First-principles data

crystal & space group & case & method & remark & result \\
\hline
HfF$_4$ (amorphous) & - & reaction Hf* + 4 F* + 2 Sn(acac)2(g) → Hf vacancy + HfF2(acac)2(g) + 2 SnF(acac)(g) at a top Hf atom (originally bonded to 6 F), 1.39 nm² cell & rev-vdW-DF2//r²SCAN+rVV10 & r2SCAN+rVV10 missed its lab check on which materials etch; one site of one small amorphous model & energy change of the overall reaction per etched atom 1.35 eV \\
hydrogenated a-SiC containing 42 atom % H (Si$_{40}$C$_{44}$H$_{60}$ supercell) & - & one NO molecule & transition-state theory on PBE0-D3(BJ) on r²SCAN+rVV10 geometries & not checked against measurements; the glass is a bond-switching model; the search can miss sites where the gas takes an electron or reacts; for the intact gas, which may also react with the glass; uncertain by an order of magnitude or more; a real film may be far more permeable; in some cells the gas is partly an ion, which semilocal DFT favours, or the barrier is only a lower bound for its path, or a lower path may be missing, or what the saddle joins is unconfirmed, or the top is approximate, as no saddle converged & dilute-gas permeability at 25 °C (log10 of the value in mol/(m s Pa), median of 5 cells) -40.2; dilute-gas permeability at 200 °C (log10 of the value in mol/(m s Pa), median of 5 cells) -31.2; dilute-gas permeability at 400 °C (log10 of the value in mol/(m s Pa), median of 5 cells) -26.6 \\
abstraction TaF$_5$(g) + SiH$_3$(g) → TaF$_4$(g) + SiH$_3$F(g) & - & - & transition-state theory with Eckart tunneling on r²SCAN-D4//ωB97X-D3(BJ) & not checked against measurements; strong spin-orbit coupling is left out & decadic logarithm of the reaction rate constant in cm³ per molecule per second at 100 °C in the high-pressure limit -14.5; decadic logarithm of the reaction rate constant in cm³ per molecule per second at 200 °C in the high-pressure limit -14.3; decadic logarithm of the reaction rate constant in cm³ per molecule per second at 300 °C in the high-pressure limit -14.1; decadic logarithm of the reaction rate constant in cm³ per molecule per second at 400 °C in the high-pressure limit -13.9 \\
Sn(OH)$_3$(OIn(OH)$_2$(H$_2$O)) → Sn(OH)$_3$(OP(O)(OH)$_2$) step in water (H$_3$PO$_4$ consumed, In(OH)$_3$(H$_2$O) produced) & - & undissociated molecules at 1 mol/L in pure water, no explicit solvent & r²SCAN-D4/SMD//B3LYP-D4 & checked against only a few measurements & free energy of reaction ΔG$_r$ (T = 25 °C) -1.7 kJ mol⁻¹ \\
Pt in place of one Ti atom 1.3 Å below the Si-terminated C49-TiSi2(021) surface & - & axes a < c < b, Pt relaxes off the site & RPBE on rescaled rev-vdW-DF2 geometries & the same calculation in rev-vdW-DF2 missed its lab check on pure metals; the real surface would probably be partly covered by its own adatoms & Pt-for-Ti substitution energy vs. solid platinum and titanium 0.92 eV; E$_{seg}$ (vs. equivalent site 4.5 Å deep, negative when this site is preferred) -1.31 eV \\
clean (0001) surface of β-Si$_3$N$_4$ & - & C atom (bonded to H and 2 C, and to N of the surface; C-C 1.46 to 1.57 Å, C-surface N 1.54 Å) of intact adsorbed aniline, coverage 0.67 per nm² & r²SCAN on r²SCAN+rVV10 geometries & the surface is metastable, as it has a lower form & Bader charge on C in the ground state 0.33 e; Bader charge of C with the core hole (hole charge included) -0.74 e; Bader electron gain ΔN of the adsorbate in response to core ionization (overestimates the transferred charge) 0.68 \\
the gas-phase oxidative addition W(CO)5 + CH3CH2I → W(C2H5)I(CO)5 & - & - & ωB97M-V//ωB97X-D3(BJ) & this method missed its lab check on transition metals' reaction enthalpies & enthalpy change from reactants to products at 298 K -92.0 kJ mol⁻¹; Δ$_r$G(100 °C, 1 bar) -28.8 kJ mol⁻¹; Δ$_r$G(200 °C, 1 bar) -11.5 kJ mol⁻¹; Δ$_r$G(300 °C, 1 bar) 5.7 kJ mol⁻¹; Δ$_r$G(400 °C, 1 bar) 22.6 kJ mol⁻¹ \\
SiO$_2$/Si(001) & - & Si atom (bonded to 4 Si at 2.35 to 2.37 Å; 2.0 Å into the Si from the interface) in a stack & PBEsol ΔSCF on HSE06 geometries & atoms' shifts narrowly missed their lab check; one small model of the interface; the frozen core made Si's shifts 12% too large in test molecules & Si 2p binding energy shift relative to the average inside the Si layer -0.02 eV; initial-state Si 2p CLS (vs. Si interior average) -0.10 eV; Si 2p final-state shift vs. the mean BE inside the Si layer 0.08 eV \\
θ-TaN(0001) with a full layer of NH in the next N sites and adsorbed C$_2$H$_6$ & - & coverage 1.12 per nm², intact & r²SCAN+rVV10 & not checked against measurements; an idealized termination & adsorption energy, negative when adsorption is favourable -0.24 eV \\
InGaZnO$_4$ (amorphous, low density, 5.53 g/cm³) & - & O atom (bonded to 2 In and 2 Zn at 1.90 to 2.33 Å), defect-free, quenched sample 6 & r²SCAN with semicore states & such values missed their lab check; a learned potential made the glass & NQCC C_Q for ¹⁷O 2.36 MHz \\
C vacancy near the interface of SiO2 on 4H-SiC(1-100) & - & 5.6 Å into the 4H-SiC from interface 1, at a site bonded to 4 Si & HSE06 & one site in one model; this method missed its lab check & optical transition level for charge +2 → +1 above E$_V$ of 4H-SiC 1.88 eV; Franck-Condon shift in the final state of the +2 → +1 charge transition 0.40 eV; optical transition level for charge +1 → +2 above E$_V$ of 4H-SiC 0.94 eV; Franck-Condon shift in the final state of the +1 → +2 charge transition 0.54 eV; mass-weighted atomic displacement on charge capture or emission, ΔQ (+2/+1) 1.7 amu^½ Å \\
monoclinic HfO$_2$ & No. 14 & As atom occupying a Hf lattice site, net spin 0 μB at charge +1 and 1 μB at charge 0 & HSE06 & one charge is never the lowest (negative U); the host also self-traps holes; such barriers missed their lab check, and real ones can be far lower & classical barrier to hole trapping by the defect in charge state 0, from configuration-coordinate curves 0.18 eV; E$_b$ (Marcus), hole capture, q = 0 0.06 eV \\
Ge(001)-2×1:H (otherwise fully H-covered) at +1.5% in-plane strain & - & reaction Cl* + H* → HCl(g) (recombinative desorption; both atoms leave one Ge atom) with both atoms from the first of two neighbouring top atoms that aren't dimerised (GeH-Cl and GeH-H), 2.64 nm² cell & r²SCAN+rVV10 & - & ZPE contribution to the activation energy -0.10 eV; ZPE contribution to the reaction energy, taken to the separated products -0.06 eV \\
Br-covered Al(110) at a coverage of 8.9 Br atoms/nm², starting from the clean surface & - & 0.90 nm² cell & r²SCAN+rVV10 & a rebuilt layer, which a real surface needn't reach; this method missed its lab check on level shifts & vacuum level relative to the Fermi level 5.54 eV; Δφ vs. the unmodified surface 1.36 eV \\
reaction in which solvent water hydrolyzes the Ge–N bond of a Ge(OH)$_3$-NHGe(OH)$_3$ cluster mimicking an oxidized germanium nitride surface & - & 3 further explicit waters, in pure water, associative path & ωB97M-V/SMD//B3LYP-D4 & this method missed its lab check & Gibbs free energy of activation ΔG‡ at 25 °C for the greatest climb from the reactants or any previously reached minimum 62.9 kJ mol⁻¹; log10 of the pseudo-first-order Eyring rate constant per bond in s⁻¹ at 25 °C in pure water 1.8 \\
amorphous In-Ga-Zn oxide (In:Ga:Zn = 2:1:2) & - & In atom (bonded to 5 O; 3.36 Å from the defect) at interstitial H (charge -1; as a hydroxyl; nearest metals Zn at 2.6 Å, In at 2.7 Å, In at 2.7 Å, Zn at 2.9 Å and In at 2.9 Å) & HSE06 on r²SCAN geometries & such values missed their lab check, which had only other elements; a learned potential made the glass; it may ionize in a larger cell; metals trap two of the electrons, and in HSE06 such forms are almost never as stable as charge +1 & indium-115 quadrupolar coupling C_Q 344 MHz \\
diamond cubic Si & No. 227 & substitutional As dopant next to a substitutional C dopant, charge -1, atom: As with 3 Si at 2.38 to 2.39 Å and 1 C at 3.02 Å, part of the defect & r²SCAN ΔSCF & such values missed their lab check; one k-point can split like atoms by about 0.3 eV & As 3d core-level binding energy shift relative to substitutional As on the Si site in charge state +1 -1.61 eV; As 3d initial-state CLS vs. As_Si (q = +1) -1.62 eV; final-state screening term in ΔE$_B$(As 3d) relative to As_Si(q = +1) 0.01 eV \\
elementary step CH$_3$C(CH)C(CH$_2$)CH$_2$* + * → CH$_3$C(C)C(CH$_2$)CH$_2$* + H* on Ru(10$\bar{1}$5) & - & - & optB88-vdW//rev-vdW-DF2 & not checked against measurements & ΔE$_r$ (each adsorbed species calculated separately) -0.61 eV \\
BH$_2$OC(CH$_3$)(CHC(CH$_3$)(O))* → BH$_2$* + acac* on Cu(111) & - & acac: acetylacetonate & optB88-vdW//rev-vdW-DF2 & not checked against measurements & ΔE$_r$ (each adsorbed species calculated separately) 0.83 eV \\
clean RuAl(110) & - & surface Ru atom (bonded to 6 Al and 4 Ru, and to Cl of the adsorbate; 0.1 Å above the adsorbate-free surface's top heavy atom; one of 2 alike) beside reacted AlCl3 (split into AlCl2 (on Ru) and Cl (on Al and Ru)), coverage 1.00 per nm² & PBEsol ΔSCF on r²SCAN+rVV10 geometries & its lab check passed, but had no case like this; its calibration, in a metal, may not carry over; other products may be lower & Fermi-referenced Ru 3d5/2 XPS binding energy calibrated to a single measured peak 278.65 eV \\
wurtzite ZnO with 50% Be on the cation sublattice & - & stress-free, one quasi-random Zn24Be24O48 cell, single domain & LDA & the same calculation in r2SCAN+rVV10 missed its lab check & piezoelectric coefficient d$_{31}$ -2.6 pm/V; piezoelectric coefficient d$_{15}$ -5.0 pm/V \\
In + I system (two neutral atoms in free space) & - & lowest electronic state found & scalar-relativistic r²SCAN & - & HOMO level at 0.8 Å separation -3.14 eV; HOMO level at 0.9 Å separation -2.63 eV; HOMO level at 1 Å separation -2.88 eV; HOMO level at 1.1 Å separation -3.25 eV; HOMO level at 1.2 Å separation -3.56 eV; HOMO level at 1.3 Å separation -3.79 eV \\
C + Ru system (two neutral atoms in free space) & - & lowest electronic state found, relative to the separate atoms & scalar-relativistic Hartree-Fock & not checked against measurements & interaction potential at an internuclear distance of 0.15 Å 8715.4 eV; interaction potential at an internuclear distance of 0.2 Å 5143.5 eV; interaction potential at an internuclear distance of 0.25 Å 3275.3 eV; interaction potential at an internuclear distance of 0.3 Å 2151.3 eV; interaction potential at an internuclear distance of 0.35 Å 1460.2 eV; interaction potential at an internuclear distance of 0.4 Å 1024.6 eV \\
RhGa3 & P42/mnm & r2SCAN structure & HSE06 & - & ρ₀λ product along a (constant mean free path approximation) 72.6 ×10⁻¹⁶ Ω m²; resistivity–mean free path product for transport along c, constant-λ approximation 42.7 ×10⁻¹⁶ Ω m²; constant-mean-free-path ρλ (harmonic mean over the three principal axes) 58.9 ×10⁻¹⁶ Ω m² \\
random hcp Ru0.75Re0.25 alloy & - & - & r2SCAN & - & unit-cell edge length a 2.723 Å; lattice constant c 4.292 Å; mean Re-Re bond length 2.701 Å; average Re-Ru nearest-neighbor distance 2.691 Å; mean Ru-Ru bond length 2.691 Å \\
Hf on In's site near the interface of amorphous HfO2 on amorphous In2O3 & - & 3.0 Å into the amorphous In2O3 from interface 1 & r2SCAN & one site in one model; one charge is only metastable; the glass itself may hold the carrier; the same calculation in HSE06 missed its lab check & +2/+1 trap level above the valence band edge of amorphous In$_2$O$_3$ -0.23 eV \\
CF$_2$ on dehydrated amorphous SiO$_2$ with strained, exposed Si and 1.4 free OH/nm² & - & coverage 0.69 per nm², intact & ωB97M-V//r²SCAN+rVV10 & the same calculation in r2SCAN+rVV10 missed its lab check; one small patch, and a learned potential made the glass; the surface is metastable, as it has a lower form; at best metastable, as a reacted form is lower in r2SCAN+rVV10 & adsorption energy, negative when adsorption is favourable -0.36 eV \\
the reaction Al(CH3CH(CH2)CH3)2Cl* → Al(CH3CH(CH2)CH3)Cl* + CH3CH(CH2)CH3* on Al-terminated θ-CuAl2(001) & - & - & harmonic transition-state theory on RPBE//rev-vdW-DF2 & - & log10(k$_f$/s⁻¹) at 200 °C 5.8; log10(k$_f$/s⁻¹) at 300 °C 6.9; log10(k$_f$/s⁻¹) at 400 °C 7.7; log10 of the reverse reaction rate per site in s⁻¹ at unit coverages and 300 °C 4.1; log₁₀ of the surface reaction probability per collision from the gas phase at 300 °C -9.3 \\
methyl-terminated OSG (SiCOH) with Me/Si ≈ 0.67 (Si$_{27}$C$_{18}$O$_{45}$H$_{54}$ cell) & - & one CH4 molecule, at one cell's bottleneck, centred 1.77 Å from the nearest atom of the undisturbed glass, closest contact H to H 2.15 Å & rev-vdW-DF2 on r²SCAN+rVV10 geometries & not checked against measurements; the glass is a bond-switching model; the gas only turns or shifts at the saddle; one of the path's saddles is unconfirmed, so the barrier may be too low; a lower path may be missing; the top is approximate, as no saddle converged & gas permeation barrier, taken as the maximum insertion energy along the easiest path through the glass with respect to the free gas 0.23 eV; diffusion barrier (highest point on the lowest-barrier path through the glass, relative to the lowest-energy site) 0.41 eV \\
gaseous ZrOF⁻ & - & anion of: fluorooxozirconium & ωB97M-V//ωB97X-D3(BJ) & - & multiplicity of the electronic ground state 1 \\
substitutional Ru on the W site in amorphous WN & - & mean over sites & r2SCAN & not checked against measurements; a learned potential made the glass; some hops differ from the host atom's; sites were chosen for an easy hop of the host's atom & binding energy to a neighboring W vacancy (positive = attractive) -0.23 eV; vacancy-mechanism activation energy referenced to W self-diffusion, ΔE$_m$ − E$_b$ with E$_b$ positive for attraction -0.26 eV \\
a-InGaZnO (In:Ga:Zn = 1:3:2) & - & Ga atom (bonded to 4 O at 1.80 to 1.88 Å) (the lower in coupling of 2 such), defect-free, quenched sample 4 & r2SCAN & such values missed their lab check; a learned potential made the glass & gallium-71 quadrupolar coupling C_Q -11.4 MHz; quadrupolar asymmetry 0.39 \\